We ran r2SCAN on V4Tc intermetallic (I4/m, #87) and found that its compression modulus is 222 GPa.
We ran r2SCAN+rVV10 on SrCa3SiTe2 (C2, #5) and found that its compression modulus is 38 GPa.
We ran r2SCAN+rVV10 on K2Sc4S5 (potassium scandium sulfide) (P-3m1, #164) and found that its compression modulus is 45 GPa.
When TiTa6CrP8 (titanium tantalum chromium phosphide) (Cmm2, #35) is calculated with PBEsol, the compression modulus is 207 GPa.
When HfV3MoOs intermetallic (R3m, #160) is calculated with r2SCAN, the compression modulus is 226 GPa.
We ran r2SCAN on MgGeO3 (C2/m) and found that its compression modulus is 133 GPa. In experiments on MgGeO3 (ilmenite structure, R-3), the bulk modulus is 187 GPa (isothermal, pressure derivative assumed 4, static compression).
We ran r2SCAN+rVV10 on PbSb2O6-type SrSb2O6 and found that its compression modulus is 106 GPa.
We ran r2SCAN on Lu5Y6CuO18 (lutetium yttrium copper oxide) (Cm, #8) and found that its compression modulus is 150 GPa.